First-principles data

Q: What does r²SCAN+rVV10 give for a Si atom (in C3H9Si; bonded to 3 C, and to O of the surface) of reacted SiMe3F (split into C3H9Si (on O) and F (on Zr)) on clean m-ZrO2(-111) (coverage 0.75 per nm²) (remark: other products may be lower)?
A: The shortest bond length Si-C is 1.86 Å, the longest bond length Si-C is 1.88 Å, the bond length Si-O (to the surface) is 1.66 Å and the height above the adsorbate-free surface's top heavy atom is 1.7 Å.